DFT results

Within rev-vdW-DF2, cubic ReO<sub>3</sub> [Pm-3m, cubic] is found to have a D(E) averaged from about 0.4 eV below to about 0.4 eV above E<sub>F</sub> of 0.217 states/eV per atom. Within DFT (PBEsol), FeSi<sub>2</sub> [Fmmm, orthorhombic] is found to have a D(E) averaged from about 0.4 eV below to about 0.4 eV above E<sub>F</sub> of 0.446 states/eV per atom, an ω<sub>max</sub>(Γ) of the simulation cell of 437.1 1/cm and a maximum local spin moment of 1.013 μB. Within HISS, Co4SiGe [P4/mmm] (remark: doubtful: the cells may be in different spin or electronic states, so their differences needn't come from the stated change) is found to have a D(E) averaged from about 0.4 eV below to about 0.4 eV above E<sub>F</sub> of 0.353 states/eV per atom, a spin polarisation near the Fermi level of -10.75 % and a maximum local spin moment of 1.983 μB. Within r2SCAN+SOC, HfNb3Ru2N6 [P3m1] is found to have a D(E) averaged from about 0.4 eV below to about 0.4 eV above E<sub>F</sub> of 0.529 states/eV per atom. Fe<sub>3</sub>GaPb<sub>2</sub> [P6/mmm, hexagonal] was studied in DFT (PBEsol), where its D(E) averaged from about 0.4 eV below to about 0.4 eV above E<sub>F</sub> equals 0.590 states/eV per atom, its Voigt–Reuss–Hill shear modulus equals 46.98 GPa, its Hill-averaged Young's modulus equals 123.0 GPa, its elastic stiffness c11 equals 192.1 GPa, its elastic stiffness c12 equals 104.8 GPa and its elastic stiffness c13 equals 45.86 GPa. Nb6Pt3CuNi2 [C2/m] (at 10 GPa) was studied in rev-vdW-DF2, where its D(E) averaged from about 0.4 eV below to about 0.4 eV above E<sub>F</sub> equals 0.649 states/eV per atom. Within DFT-LDA, La<sub>2</sub>AgF<sub>8</sub> [C2/m, monoclinic] is found to have a D(E) averaged from about 0.4 eV below to about 0.4 eV above E<sub>F</sub> of 0.248 states/eV per atom. LaYNi<sub>8</sub>Ge<sub>2</sub> [Immm, orthorhombic] was studied in DFT (PBEsol), where its D(E) averaged from about 0.4 eV below to about 0.4 eV above E<sub>F</sub> equals 0.660 states/eV per atom, its Voigt–Reuss–Hill shear modulus equals 65.66 GPa, its Hill-averaged Young's modulus equals 172.8 GPa, its ω<sub>max</sub>(Γ) of the simulation cell equals 305.6 1/cm, its formation energy referenced to the Cmmm phases of LaNi<sub>4</sub>Ge and YNi<sub>4</sub>Ge equals 0.393 meV per atom and its Poisson's ratio from the Hill-averaged bulk and shear moduli equals 0.316.